Calculated properties

## glassy As2Se3, reaction As-Se + HF → As-F + H-Se of one molecule with one As-Se bond, at one typical 2.4 Å bond of the attacked AsSe3 unit, leaving Se shared by 2 As with a bond angle of 106°, product-state values
r2SCAN+rVV10 results
remark: a learned potential made the glass
QTAIM charge of the attacked As center: 1.00 e
Bader effective charge of the departing Se atom: -0.09 e
AIM charge on the fluorine atom from the reactant molecule: -0.70 e
Bader charge of the transferred hydrogen: -0.08 e